Task: estimate the rev-vdW-DF2 on r2SCAN+rVV10 geometries result for the reaction Si-O + HBr → Si-Br + H-O of one molecule with one Si-O bond in amorphous SiO2 of ordinary density, built by bond switching (at one 1.6 Å bond picked as typical, with the attacked Si bonded to 4 O, and the leaving O to 2 Si at an angle of 147° to the bond) (remark: barely checked against measurements; the glass is a bond-switching model; probably about 0.2 eV too low, to judge by coupled cluster on molecules; the highest of 3 saddles; the attacked bond doesn't fully break; a higher saddle may lie on the way).
Answer: ΔE‡ (relative to the separated gas molecule and glass) 2.08 eV and activation energy relative to the molecule's lowest-energy state next to the bond 1.95 eV

Q: What does r2SCAN+rVV10 give for the reaction Ge-Se + NH3 → Ge-NH2 + H-Se of one molecule with one Ge-Se bond in non-crystalline GeSe2 (for one 2.4 Å Ge–Se bond chosen for its low-energy transition state, attacked Ge coordinated by 4 Se, leaving Se by 2 Ge, Ge–Se–Ge angle 79°) (remark: barely checked against measurements; a learned potential made the glass; probably about 0.2 eV too low, to judge by coupled cluster on molecules; a higher saddle may lie on the way)?
A: The ΔE‡ (relative to the separated gas molecule and glass) is 0.27 eV and the activation energy relative to the molecule's lowest-energy state next to the bond is 0.80 eV.

Q: What does rev-vdW-DF2 on r2SCAN+rVV10 geometries give for the reaction Si-C + HCl → Si-Cl + H-C of one molecule with one Si-C bond in amorphous SiOCN containing 11 atomic percent hydrogen (modeled as Si40O40N18C10H14) (single site chosen for a low-energy transition state: bond length 1.98 Å, Si under attack with 3 O and 1 C neighbors, departing C with 2 H and 2 Si neighbors and angles to the bond of 101°, 102° and 140°) (remark: barely checked against measurements; the glass is a bond-switching model; probably about 0.2 eV too low, to judge by coupled cluster on molecules; includes a lasting rearrangement of the glass; a higher saddle may lie on the way)?
A: The ΔE‡ (relative to the separated gas molecule and glass) is 1.12 eV.

Q: What does PBE0-D3(BJ) on r2SCAN+rVV10 geometries give for the reaction Si-O + H2O → Si-OH + H-O of one molecule with one Si-O bond in non-crystalline TiSi2O6 (single typical site: bond length 1.61 Å, Si under attack with 4 O neighbors, departing O with 2 Si neighbors and a bond angle of 155°) (remark: barely checked against measurements; a learned potential made the glass; other bonds change too; probably about 0.2 eV too low, to judge by coupled cluster on molecules; the search is unsure in glasses with a metal)?
A: The ΔE‡ (relative to the separated gas molecule and glass) is 1.28 eV.

Q: What does PBE0-D3(BJ) on r2SCAN+rVV10 geometries give for the reaction Si-O + HCl → Si-Cl + H-O of one molecule with one Si-O bond in non-crystalline Al2SiO5 (minimum encountered when sampling such bonds) (remark: barely checked against measurements; a learned potential made the glass; probably about 0.2 eV too low, to judge by coupled cluster on molecules; the search is unsure in glasses with a metal; the molecule may have easier ways to react; the attacked bond doesn't fully break; includes a lasting rearrangement of the glass)?
A: The ΔE‡ (relative to the separated gas molecule and glass) is 0.88 eV.

Q: What does RPBE//r2SCAN+rVV10 give for the etch step (*Si)SiF3 + Cl(g) → *Si• + SiClF3(g) (Cl• breaking the last Si-Si back bond; once the site has reacted with 2 F2) on Si(110) with one F on each top Si atom (lateral cell area of 1.25 nm²) (remark: r2SCAN+rVV10 missed its lab check on barriers; a barrierless path may exist; semilocal DFT tends to lower or remove radicals' barriers; without the halogen atom's spin-orbit coupling)?
A: The E_TS − E_separated reactants is 0.31 eV.

Task: estimate the r2SCAN on r2SCAN+rVV10 geometries result for the reaction La-O + NH3 → La-NH2 + H-O of one molecule with one La-O bond in amorphous La2O3 (at one 2.46 Å bond picked as typical, with the attacked La bonded to 7 O, and the leaving O to 4 La at angles of 104°, 106° and 135° to the bond) (remark: barely checked against measurements; a learned potential made the glass; other bonds change too; probably about 0.2 eV too low, to judge by coupled cluster on molecules; the search is unsure in glasses with a metal; the attacked bond doesn't fully break; includes a lasting rearrangement of the glass).
Answer: ΔE‡ (relative to the separated gas molecule and glass) 1.00 eV

Q: What does r2SCAN+rVV10 give for the etch step (*N)2(*NH)SiF + Cl(g) → (*N)2SiClF + *NH• (Cl• breaking the Si-N back bond (to *NH), from the Si side) on β-Si3N4(0001) surface terminated with 6.0 F and 6.0 NH per nm² (lateral cell area of 1.50 nm²) (remark: this method missed its lab check on barriers; a higher saddle may lie on the way; a lower path may exist; any barrier to the etchant's arrival is left out; semilocal DFT tends to lower or remove radicals' barriers; the saddle covers only a later part of the step; the saddle may be that of another motion; without the halogen atom's spin-orbit coupling)?
A: The E_TS − E_separated reactants is 3.78 eV.

Task: estimate the r2SCAN on r2SCAN+rVV10 geometries result for the reaction Si-H + HBr → Si-Br + H2 of one molecule with one Si-H bond in a-Si:H (10% H, H12Si108 cell) (a single Si–H bond, 1.5 Å, chosen for a low product, whose attacked Si has 1 H and 3 Si nearest neighbours and whose leaving H has 1 Si) (remark: barely checked against measurements; a learned potential made the glass; some cells of the glass have a lower form; probably about 0.2 eV too low, to judge by coupled cluster on molecules).
Answer: ΔE‡ (relative to the separated gas molecule and glass) 1.30 eV

Task: estimate the RPBE//r2SCAN+rVV10 result for the reaction O-H* + Si2Cl6 → O-Si(SiCl3)Cl2* + HCl (first ligand exchange; SiCl3 = trichlorosilyl) on OH-terminated α-Al2O3(0001) with a bridging-OH coverage of 15.3 per nm² (1.37 nm² slab cell) (remark: r2SCAN+rVV10 missed its lab check on barriers).
Answer: E_TS − E(separated reactants) 1.49 eV

Task: estimate the r2SCAN+rVV10 result for the reaction Si-O + H2 → Si-H + H-O of one molecule with one Si-O bond in amorphous SiOₓ with x = 1.5 (modelled as Si44O66) (at one 1.6 Å bond picked as typical, with the attacked Si bonded to 4 O, and the leaving O to 2 Si at an angle of 156° to the bond) (remark: barely checked against measurements; the glass is a bond-switching model; probably about 0.2 eV too low, to judge by coupled cluster on molecules; the attacked bond doesn't fully break; a higher saddle may lie on the way).
Answer: ΔE‡ (relative to the separated gas molecule and glass) 2.53 eV and activation energy relative to the molecule's lowest-energy state next to the bond 2.33 eV

Task: estimate the rev-vdW-DF2 on r2SCAN+rVV10 geometries result for the reaction Zn-O + NH3 → Zn-NH2 + H-O of one molecule with one Zn-O bond in non-crystalline InGaZnO4 (minimum encountered when sampling such bonds) (remark: barely checked against measurements; a learned potential made the glass; probably about 0.2 eV too low, to judge by coupled cluster on molecules; the search is unsure in glasses with a metal; the molecule may have easier ways to react; the attacked bond doesn't fully break; includes a lasting rearrangement of the glass; a higher saddle may lie on the way).
Answer: ΔE‡ (relative to the separated gas molecule and glass) 0.23 eV

Q: What does rev-vdW-DF2//r2SCAN+rVV10 give for the etch step (*NH)2(*O)Si(OH) + HCl(g) → (*NH)2(*O)SiCl + H2O(g) (HCl replacing OH) on amorphous Si2N2O surface with 1.7 NH2/nm², 3.4 OH/nm² and 3.4 NH/nm² (at the silicon atom that originally has 1.62 and 1.66 Å Si-O bonds and 1.70 and 1.73 Å Si-N bonds, losing the 1.62 Å bond, 1.18 nm² per cell) (remark: r2SCAN+rVV10 missed its lab check on barriers; its edge-sharing tetrahedra may be unusually reactive; one patch of a glass that a learned potential made; one site of one small amorphous model; the surface is metastable, as it has a lower form)?
A: The energy of the transition state with respect to the infinitely separated reactants is 0.79 eV and the reverse activation barrier with respect to the adsorbed final state is 1.00 eV.

Task: estimate the r2SCAN on r2SCAN+rVV10 geometries result for the reaction Si-C + CH3OH → Si-OCH3 + H-C of one molecule with one Si-C bond in amorphous silicon oxycarbide with 9% C and no H (modelled as Si42C10O64) (at one 1.94 Å bond picked for a low transition state, with the attacked Si bonded to 3 O and 1 C, and the leaving C to 4 Si at angles of 106°, 110° and 114° to the bond) (remark: barely checked against measurements; the glass is a bond-switching model; probably about 0.2 eV too low, to judge by coupled cluster on molecules).
Answer: ΔE‡ (relative to the separated gas molecule and glass) 0.63 eV and activation energy relative to the molecule's lowest-energy state next to the bond 0.99 eV

Q: What does rev-vdW-DF2 on r2SCAN+rVV10 geometries give for the reaction Ge-O + HBr → Ge-Br + H-O of one molecule with one Ge-O bond in non-crystalline GeO2 (single typical site: bond length 1.75 Å, Ge under attack with 4 O neighbors, departing O with 2 Ge neighbors and a bond angle of 135°) (remark: barely checked against measurements; a learned potential made the glass; other bonds change too; probably about 0.2 eV too low, to judge by coupled cluster on molecules; the highest of 2 saddles; the attacked bond doesn't fully break)?
A: The ΔE‡ (relative to the separated gas molecule and glass) is 0.52 eV and the activation energy relative to the molecule's lowest-energy state next to the bond is 0.97 eV.

Q: What does r2SCAN on r2SCAN+rVV10 geometries give for the reaction W-O + HCl → W-Cl + H-O of one molecule with one W-O bond in non-crystalline WO3 (minimum encountered when sampling such bonds) (remark: barely checked against measurements; a learned potential made the glass; its cells are open ones, with large voids; probably about 0.2 eV too low, to judge by coupled cluster on molecules; the search is unsure in glasses with a metal; the molecule may have easier ways to react; the attacked bond doesn't fully break)?
A: The ΔE‡ (relative to the separated gas molecule and glass) is 0.02 eV.

Q: What does r2SCAN on r2SCAN+rVV10 geometries give for the reaction Si-O + CH3OH → Si-OCH3 + H-O of one molecule with one Si-O bond in porous organosilicate glass (SiCOH) with a CH3:Si ratio of 2:3 (Si27C18O45H54 model) (for one 1.61 Å Si–O bond chosen for its low-energy transition state, attacked Si coordinated by 4 O, leaving O by 2 Si, Si–O–Si angle 148°) (remark: barely checked against measurements; the glass is a bond-switching model; probably about 0.2 eV too low, to judge by coupled cluster on molecules)?
A: The ΔE‡ (relative to the separated gas molecule and glass) is 1.02 eV and the activation energy relative to the molecule's lowest-energy state next to the bond is 1.10 eV.

Task: estimate the r2SCAN+rVV10 result for the reaction Ga-O + NH3 → Ga-NH2 + H-O of one molecule with one Ga-O bond in non-crystalline Ga2O3 (for one 1.78 Å Ga–O bond chosen for its low-energy transition state, attacked Ga coordinated by 4 O, leaving O by 2 Ga, Ga–O–Ga angle 140°) (remark: barely checked against measurements; a learned potential made the glass; other bonds change too; probably about 0.2 eV too low, to judge by coupled cluster on molecules; the search is unsure in glasses with a metal; the attacked bond doesn't fully break).
Answer: ΔE‡ (relative to the separated gas molecule and glass) 0.21 eV and activation energy relative to the molecule's lowest-energy state next to the bond 0.42 eV

Task: estimate the r2SCAN on r2SCAN+rVV10 geometries result for the reaction Si-O + H2S → Si-SH + H-O of one molecule with one Si-O bond in bridged organosilica glass (SiCOH) with 25% CH2 and 75% O bridges (simulated as Si32C16O48H32) (minimum encountered when sampling such bonds) (remark: barely checked against measurements; the glass is a bond-switching model; probably about 0.2 eV too low, to judge by coupled cluster on molecules).
Answer: ΔE‡ (relative to the separated gas molecule and glass) 1.74 eV

Q: What does rev-vdW-DF2 on r2SCAN+rVV10 geometries give for the reaction Si-CH3 + CH3OH → Si-OCH3 + CH4 of one molecule with one Si-CH3 bond in methyl-terminated OSG (SiCOH) with Me/Si = 1.0 (Si22C22O33H66 cell) (attack at the Si of one SiO2C2 unit, 1.86 Å bond taken as typical, leaving C attached to 3 H and 1 Si at 110°, 111° and 112° to this bond) (remark: barely checked against measurements; the glass is a bond-switching model; probably about 0.2 eV too low, to judge by coupled cluster on molecules)?
A: The ΔE‡ (relative to the separated gas molecule and glass) is 1.92 eV and the activation energy relative to the molecule's lowest-energy state next to the bond is 2.16 eV.

Task: estimate the PBE0-D3(BJ) on r2SCAN+rVV10 geometries result for the reaction Ta-N + H2 → Ta-H + H-N of one molecule with one Ta-N bond in non-crystalline Ta3N5 (one 2.2 Å bond, chosen for its low-lying saddle point, between the attacked Ta (bonded to 6 N) and the leaving N (bonded to 4 Ta, at 96°, 98° and 160° to the bond)) (remark: barely checked against measurements; a learned potential made the glass; probably about 0.2 eV too low, to judge by coupled cluster on molecules; the search is unsure in glasses with a metal; the attacked bond doesn't fully break).
Answer: ΔE‡ (relative to the separated gas molecule and glass) 0.65 eV and activation energy relative to the molecule's lowest-energy state next to the bond 0.39 eV

Q: What does r2SCAN on r2SCAN+rVV10 geometries give for the reaction Si-N + H2 → Si-H + H-N of one molecule with one Si-N bond in non-crystalline Hf2Si2O5N2 (averaged over 3 representative bonds) (remark: barely checked against measurements; a learned potential made the glass; probably about 0.2 eV too low, to judge by coupled cluster on molecules; the search is unsure in glasses with a metal; many such bonds gave no path; at some sites the attacked bond doesn't fully break; at some sites a higher saddle may lie on the way)?
A: The ΔE‡ (relative to the separated gas molecule and glass) is 2.78 eV and the activation energy relative to the molecule's lowest-energy state next to the bond is 2.53 eV.

Q: What does r2SCAN on r2SCAN+rVV10 geometries give for the reaction Si-O + HCl → Si-Cl + H-O of one molecule with one Si-O bond in non-crystalline Si4O5N2 (attack on Si bonded to 2 O and 2 N, cleaving one typical 1.61 Å bond to O that bridges 2 Si at 167°) (remark: barely checked against measurements; a learned potential made the glass; probably about 0.2 eV too low, to judge by coupled cluster on molecules; the highest of 2 saddles; a higher saddle may lie on the way)?
A: The ΔE‡ (relative to the separated gas molecule and glass) is 1.85 eV and the activation energy relative to the molecule's lowest-energy state next to the bond is 1.03 eV.

Task: estimate the r2SCAN+rVV10 result for the reaction Si-H + NH3 → Si-NH2 + H2 of one molecule with one Si-H bond in Si52N56H16 model of Si-rich a-SiN:H with 13% hydrogen content (at one 1.48 Å bond picked as typical, with the attacked Si bonded to H at 1.48, N at 1.75, N at 1.76 and Si at 2.25 Å, and the leaving H to 1 Si) (remark: barely checked against measurements; the glass is a bond-switching model; probably about 0.2 eV too low, to judge by coupled cluster on molecules).
Answer: ΔE‡ (relative to the separated gas molecule and glass) 1.32 eV and activation energy relative to the molecule's lowest-energy state next to the bond 1.73 eV